Computed values

| compound | symmetry | functional | relative total energy (P63mc phase taken as zero) [meV per atom] |
|---|---|---|---|
| BaO | P6₃/mmc, no. 194 | vdW-DF3-opt1 | -53.30 |